Computed values

crystal, symmetry, method, largest local spin magnetic moment μ_spin [μB]
LiPbTiH6, I-4m2, AM05, 0.275